DFT results

| Formula | Space group | System | Theory | Remark | Result |
|---|---|---|---|---|---|
| zinc-blende ZnSe | F-43m | - | r2SCAN + 3- and 4-phonon and isotope scattering | not checked against measurements | average phonon scattering rate at 0.5 THz and 300 K 4.8 ns⁻¹; average phonon scattering rate at 1 THz and 300 K 9.1 ns⁻¹; average phonon scattering rate at 1.5 THz and 300 K 33 ns⁻¹; average phonon scattering rate at 2 THz and 300 K 72 ns⁻¹; average phonon scattering rate at 3 THz and 300 K 89 ns⁻¹ |
| fluorinated (111) face of bixbyite-structured Y₂O₃ carrying 3.1 bridging fluorine atoms per square nanometer | - | surface F atom (bonded to 3 Y; level with the surface's top heavy atom) | PBEsol ΔSCF on r2SCAN+rVV10 geometries | its lab check passed, but had no case like this | EB(F 1s) (E_vac = 0, calibrated to one experimental line) 689.06 eV |
| slab model of the orthorhombic Pca21 HfO₂ (010) surface (free-standing, 4 cation layers) | - | top and bottom surfaces each with 2 adsorbed H₂O per 26 Å² cell, polar direction c | PBEsol on r2SCAN+rVV10 geometries | the same calculation in r2SCAN+rVV10 missed its lab check | surface energy per unit area (mean of both faces, relative to the crystal and free H2O at 0 K) -0.2 J/m²; average adsorption energy E_ads per H₂O molecule, referenced to the clean slab (negative if favourable) -1.726 eV |
| SiH₃SiH(ads) on the mixed Mo–Si termination of tetragonal MoSi₂(110) | - | - | rev-vdW-DF2 | - | nearest-neighbour distance from adsorbate Si to surface Si 2.41 Å; nearest-neighbour Si_ads–Mo_surf distance 2.57 Å; nearest-neighbour H_ads–Mo_surf distance 1.82 Å; longest intra-adsorbate Si-H bond length 1.77 Å; Si–Si bond length in the adsorbate 2.62 Å |
| the reaction Mo(acac)3(g) + 0.4688 AlH3(N(CH3)3)(g) → Mo(s) + 0.4688 AlH3(g) + 51/16 CH2CCHCCH(g) + 0.4688 HCN(g) + 6 H2O(g) | - | acac: acetylacetonate | ωB97M(2) with measured sublimation enthalpies | the same calculation in ωB97M-V missed its lab check | reaction enthalpy ΔH at T = 298 K 13.83 eV |
| GaAs | P6₃mc | slip by 1/3[1̄1̄23] on the (112̄2) plane, interlayer distance across the slip plane: 1.28 Å | HSE06 on r2SCAN geometries | not checked against measurements | unstable stacking fault energy γ_usf with in-plane relaxation also allowed 1699 mJ/m² |
| Zr | P63/mmc | slip by 1/3[2-1-10] on (0001) | LDA on r2SCAN geometries | not checked against measurements; the true top may lie between two points | unstable stacking fault energy γ_usf with in-plane relaxation also allowed 211 mJ/m² |
| amorphous oxide with a metal composition of In:Ga:Zn = 4:2:3 | - | Ga atom (bonded to 4 O; 3.68 Å from the defect) at an O vacancy (charge +2; the missing O was bonded to 2 In and 1 Ga; nearest metals In at 2.3 Å, In at 2.3 Å, Ga at 2.4 Å, Zn at 2.6 Å and Zn at 3.4 Å) | r2SCAN | such values missed their lab check; a learned potential made the glass | gallium-71 quadrupolar coupling C_Q 13.2 MHz; EFG tensor asymmetry 0.52 |
| clean Ru(0001) surface | - | tetrakis(dimethylamido)hafnium adsorbed on a full inhibitor layer of benzenethiol (bound by PhSH → C6H5* + S* + ½ H2; 1.9 per nm²), less one molecule per cell,, simulation cell cross-section 1.57 nm² | r2SCAN+rVV10 | not checked against measurements | energy change on adsorption of the intact molecule (negative if bound) -1.79 eV |
| bulk solid phase of YF₃ | Pnma | etch reaction YF3(s) + 2 HNMe2(g) → YF(NMe2)2(g) + 2 HF(g) | HSE06-D3(BJ)//r2SCAN+rVV10 | only r2SCAN+rVV10 has a lab check's verdict | overall reaction energy per removed atom 7.22 eV |
| amorphous phase of InGaZnO₄ (270 K/ps quench) | - | In atom (neighbours O at 2.09, 2.11, 2.18, 2.20 and 2.31 Å; nearest metal Ga at 2.86 Å; 2.78 Å from the defect) at an O vacancy (charge +1; the missing O was bonded to 2 In, 1 Ga and 1 Zn; nearest metals In at 1.9 Å, Zn at 2.3 Å, In at 2.8 Å, Ga at 3.3 Å and Ga at 3.4 Å) | LAK on r2SCAN geometries | a learned potential made the glass; it may ionize in a larger cell; this form is never the stable one in HSE06 | s-orbital spin population in the atom's PAW sphere 0.004 electrons; p-orbital spin population in the atom's PAW sphere 0.000 electrons; net spin of d character in the atom's projector augmented-wave sphere 0.000 electrons |
| one K atom on free-standing 1L 1H-MoS₂ with a 21.8°-misoriented 5-7 tilt boundary with Mo-Mo bonds | - | - | RPBE on r2SCAN+rVV10 geometries | not checked against measurements | through-plane migration barrier across the sheet from the landing site 8.16 eV |
| single-crystal copper with (111) surface orientation | - | - | r2SCAN+rVV10 | - | vacuum work function 4.9 eV |
| the gas-phase reaction SiH3(NMe2) → SiH2 + HNMe2 | - | - | CCSD(T)//PBE0-D3(BJ) | not checked against measurements | ΔH_rxn at 298 K 271.5 kJ mol⁻¹ |
| *CH₃CC → *CH₂CC + *H on Al₃Ta(110) (Al-terminated) | - | - | harmonic transition-state theory on rev-vdW-DF2 | this method missed its lab check on barriers | log10(k1/s⁻¹), forward step, T = 200 °C -0.2; log10(k1/s⁻¹), forward step, T = 300 °C 2.0; log10(k1/s⁻¹), forward step, T = 400 °C 3.6; base-10 logarithm of the per-site reverse rate constant in s⁻¹ at 300 °C and unit coverages 5.9 |
| BN | F-43m | interstitial B, charge +2, spin 1/2, about C3v symmetry, nucleus: N with 4 B at 1.57 Å, 2.26 Å from the atom with the most spin | r2SCAN on HSE06 geometries | this charge is never the stable one | ¹⁴N nuclear quadrupole coupling constant -0.32 MHz; N↑ − N↓ in the atom's Voronoi cell 0.013 electrons |
| Ru₂Al₃ | I4/mmm | substitutional Ti on the Al site, 4e sublattice of Al | RPBE | not checked against measurements | formation energy above that of the most favorable Ti site, at the Ru-rich extreme where the formation energy of a native defect falls to zero 0.18 eV; formation energy above that of the most favorable Ti site, at the Al-rich extreme where the formation energy of a native defect falls to zero 0.18 eV; defect formation energy relative to the lowest-energy Ti site, with chemical potentials halfway between their extremes 0.18 eV |
| rutile TiO2 with 1 B for Ti and 1 F for O in 8 formula units | - | lowest arrangement found, stress-free, space group P1, the ideal rutile cell's axes a ≤ b | PBEsol on r2SCAN+rVV10 geometries | not checked against measurements | mean Z*aa(B) 3.32 e; bb component of the Born effective charge tensor averaged over B sites 1.43 e; mean cc component of the Born effective charge tensor of B 3.66 e; mean Z*aa(Ti) 5.65 e; bb component of the Born effective charge tensor averaged over Ti sites 5.70 e; mean cc component of the Born effective charge tensor of Ti 6.88 e |
| the reaction Rh(C2H4)2Cp(g) + 9 NH3(g) → Rh(s) + 9 HCN(g) + 31/2 H2(g) | - | - | r2SCAN+rVV10//rev-vdW-DF2 | this method missed its lab check, putting depositions too far uphill | electronic reaction energy ΔEr 20.75 eV; free energy of reaction, ΔGr, at 200 °C and a partial pressure of 1 bar for each gas 8.11 eV; free energy of reaction, ΔGr, at 300 °C and a partial pressure of 1 bar for each gas 6.21 eV; free energy of reaction, ΔGr, at 400 °C and a partial pressure of 1 bar for each gas 4.26 eV |
| NH-terminated TiN(111) (a full NH monolayer on the sites of the next N layer) | - | bis(ethylcyclopentadienyl)ruthenium adsorbed, 0.93 nm² supercell, gas pressure 10 Pa | transition-state theory on r2SCAN+rVV10 | not checked against measurements | base-10 logarithm of the equilibrium fractional coverage of the intact adsorbate at 250 °C, without reactions -4.6 |
| Mo(C₆H₆)₂ adsorbed on the clean RuO₂(110) surface | - | coverage 0.85 per nm², reacted: split into MoC6H6 (on O and Ru) and C6H6 (unbound), 6 Mo-C bonds opened | rev-vdW-DF2 | the same calculation in r2SCAN+rVV10 missed its lab check; other products may be lower | energy change on reactive adsorption of the gas-phase molecule (negative if exothermic) -3.90 eV |
| a-SiO₂ with OH coverage of 4.1 nm⁻² | - | I atom (bonded to Hf; I-Hf 2.82 Å; one of 2 alike) of intact adsorbed HfI4, θ = 0.69 nm⁻² | r2SCAN ΔSCF on r2SCAN+rVV10 geometries | not checked against measurements; one small patch, and a learned potential made the glass; the surface is metastable, as it has a lower form | I 3d5/2 core-electron binding energy shift (ΔCEBE) relative to I bound to Hf in an isolated HfI₄ molecule -2.10 eV; I 3d5/2 initial-state shift vs. Hf-bound I in HfI₄(g) -1.37 eV; screening contribution to the I 3d5/2 binding energy shift with respect to I bound to Hf in gaseous HfI₄ -0.73 eV |
| interstitial H near the interface of amorphous ZrO2 on amorphous SiO2 | - | 1.3 Å into the amorphous SiO2 from interface 1, bonded to 1 O at charge +1, bonded to 1 Si at charge -1, Fermi level at the VBM of amorphous ZrO2, against H2 molecules | r2SCAN | one site in one model; not checked against measurements | E^f (q = +1) -2.53 eV |
| Ge-alloyed anatase TiO₂ with 5 Ge on the Ti sublattice per 8 formula units | - | SG P2, 1 SQS cell, unstressed, ideal-anatase axes a ≤ b, 1 domain, 0 K, const. strain | PBEsol | the same calculation in r2SCAN+rVV10 missed its lab check | isotropic average of the static dielectric tensor 17.7; zero-frequency relative permittivity along a 19.5; static dielectric constant along b 19.5; static permittivity εc 13.9 |
| product complex for the gas-phase ligand-exchange reaction RhCl₃ + Zn(C₂H₅)₂ → Rh(C₂H₅)Cl₂ + Zn(C₂H₅)Cl | - | S = 0 | ωB97X-D3(BJ) | - | net charge of the first reactant fragment from Hirshfeld population analysis -0.38 e |
| Sn-doped InP (F-43m, 3.1×10²⁰ cm⁻³, 1.56% of In sites substituted) | - | ordered doping with neutral centers, lattice parameters constrained to undoped r2SCAN+rVV10 values, excluding spin-orbit coupling | LAK on r2SCAN geometries | not checked against measurements | VBM shift upon doping, with host-core alignment -0.018 eV; Bloch character retained by the valence band edge 99 %; Sn character of the VBM 0.2 %; doping-induced conduction band edge shift (aligned at the host cores) -0.077 eV; retained spectral weight at the conduction band minimum (CBM) 91 %; Sn share of the CB edge 4.2 % |
| the second intermediate in the aqueous cleavage of the Si-N bond of Si(OH)3-NH2 (a cluster model of silicon nitride) by OH⁻ | - | 3 further explicit waters, etchant at 1 mol/L, associative path; at this point: adduct | B3LYP-D4/C-PCM | - | Si–N distance to the leaving group 2.035 Å |
| BAs | F4̄3m | antiphase boundary with (112) as its boundary plane, average over two crystallographically distinct boundaries | r2SCAN | not checked against measurements | fault energy per unit area 746 mJ/m² |
| a single Ir adatom on monolayer MoS2 | - | unreacted with the surface | HSE06+D3(BJ)//r2SCAN+rVV10 | the same calculation in r2SCAN+rVV10 missed its lab check | Eb = E_slab + E_atom − E_slab+atom 3.08 eV |
| free-standing (1̄11) slab of monoclinic (P21/c) Hf₀.₅Zr₀.₅O₂ with 6 cation layers | - | Hf and Zr in alternate planes, bare, doped with 1 La for Hf and 1 interstitial H per 44 Å² cell, dopants in the middle layers | r2SCAN+rVV10 | not checked against measurements | energy of solution of hexagonal La₂O₃ with uptake of H₂O and formation of monoclinic HfO₂ 0.782 eV per La; absolute difference in vacuum-level step between the doped and undoped films 0.65 eV |
| In-Zn-O in the amorphous phase (In:Zn at. ratio 2:1) | - | O vacancy holding one H (charge 0; as H on metal; the missing O was bonded to 2 In and 1 Zn; nearest metals In at 2.0 Å, In at 2.0 Å, Zn at 3.0 Å, Zn at 3.3 Å and In at 3.7 Å) | LAK on r2SCAN geometries | not checked against measurements; a learned potential made the glass; it may ionize in a larger cell; this form is never the stable one in HSE06 | In, Ga and H hyperfine-induced ESR width (SD of the full spectrum about its centre) 474.9 mT; overall ESR hyperfine broadening from In, Ga and H nuclei (standard deviation σ, single dominant nucleus excluded) 30.7 mT; normalized participation ratio of the spin density (~170-atom cell) 0.033 |
| gaseous CH3N(CH3)CCH | - | 10 Pa in 100 Pa of N2 | unimolecular rate theory on ωB97M(2)//PBE0-D3(BJ) | the same calculation in ωB97M-V missed its lab check on main-group rates; faster routes may be missing | lg(k_upper / s⁻¹) at 100 °C, one-step unimolecular decomposition, sum over channels -21.5; lg(k_upper / s⁻¹) at 200 °C, one-step unimolecular decomposition, sum over channels -13.0; lg(k_upper / s⁻¹) at 300 °C, one-step unimolecular decomposition, sum over channels -7.4; lg(k_upper / s⁻¹) at 400 °C, one-step unimolecular decomposition, sum over channels -3.6; temperature at which the maximum estimate of the total one-step unimolecular dissociation rate reaches 0.01 s⁻¹ 455 °C |